ScInGaN3 (C2), neutral missing Sc atom (VSc) (site 2 of 2), supercell of 48 atoms; DFT-r2SCAN; mean outward NN displacement Δr around the defect 0.156 angstrom; largest host-atom relaxation distance 0.302 angstrom
CrZnSF5 (P1), Ga replacing Zn (GaZn) (4-fold site), 1/4 substitution; DD-r²SCANH; calculated width of the largest electronic gap close to E_F 3.928 eV; calculated E_gap (HOMO-LUMO) 3.928 eV; total magnetic moment per cell 11 μ_B; maximum local spin moment 2.600 μ_B
AuAg5Te8 (I-4), neutral missing Ag atom (VAg) (next to 4 Te), supercell of 28 atoms; DFT-HSE06; calculated width of the largest electronic gap close to E_F 0.216 eV; calculated E_gap (HOMO-LUMO) 0.000 eV
MgPt5Zn4(110) surface (P4/mmm), t_film = 8.1 Å; DFT-r2SCAN; average nearest-neighbor distance ⟨d_NN⟩ 2.616 angstrom; film thickness measured between the outermost atomic centers 6.486 angstrom; shortest nearest-neighbor distance 2.536 angstrom
Fe3Al (Fm-3m), Pb substituting for Al, 25% Pb; DFT-HSE06; near-Fermi-level density of states (DOS, window half-width ≈ 0.4 eV) 0.315 states/eV per atom; spin polarization ratio near the Fermi energy -43.35 %; total magnetic moment per cell 33.73 μ_B; maximum local spin moment 3.049 μ_B
MgSc2B6(10-10) surface (P6/mmm), t_film = 18.6 Å; mBEEF; calculated band gap 0.00 eV
Hf4Nb3C7 (C2/m); DFT-r2SCAN; heat of formation -1.00 eV/atom
MgTaPt2 (P4/mmm); MACE-MPA-0 (machine-learned potential); frequency of the lowest Γ-point optical mode (negative values denote imaginary frequencies) 77.01 cm^-1